First-principles data

[DFT (r2SCAN)] Ti2TaAuC (space group P4/mmm): mean spins with what they induce (Ti) = 0.48 μB
[DFT (r2SCAN)] ordered IrGa0.75Al0.25 (space group P4/mmm): mean interband ε2 from 800 to 2500 nm = 27
[DFT (r2SCAN)] Y8P3OSe4 (space group R-3m): absorption of a small sphere in water (400 to 700 nm) = 20 μm²/μm³, absorption of a small sphere in water (700 to 1350 nm) = 16 μm²/μm³
[DFT (r2SCAN)] Ca3Pd4Zn4 (space group Immm): permittivity at 633 nm (ε1) = -10, permittivity at 633 nm (ε2) = 12